| crystal | space group | system | functional | remark | result |
|---|---|---|---|---|---|
| intermediate of the gas-phase ligand exchange Ni(acac)2 + SiCl4 → Ni(acac)Cl + SiCl3OC(CH3)(CHC(CH3)(O)) | - | triplet, with both the old and the new bonds; acac: acetylacetonate | ωB97X-D3(BJ) | - | r_Si–O (bond formed during the reaction) 1.78 Å; Mayer bond order of the Si–O bond formed in the reaction 1.47 |
| the gas-phase dissociative electron attachment e⁻ + Cr(CO)5(PF3) → Cr(CO)5⁻ + PF3 | - | - | ωB97M-V//ωB97X-D3(BJ) | not checked against measurements | thermodynamic energy threshold E_thr at 0 K -0.23 eV |
| alpha-Al2O3 | R-3c | Au on Al's site, charge 0, spin 1, about C3 symmetry, nucleus: Al with 6 O at 1.82 to 1.99 Å, 3.25 Å from the atom with the most spin, mean of 3 alike | r²SCAN on HSE06 geometries | - | ²⁷Al quadrupolar coupling constant -3.27 MHz; Voronoi atomic spin population ρ 0.000 electrons |
| pristine GaAs (110) facet | - | F atom (bonded to Ga of the surface) of reacted ClF3 (split into Cl (on As), F (on As) and 2 × F (on Ga)), coverage 0.74 per nm² | PBEsol ΔSCF on r²SCAN+rVV10 geometries | not checked against measurements; other products may be lower | ΔBE F 1s vs. gaseous ClF3 reference averaged over 3 F atoms bonded to Cl -4.39 eV |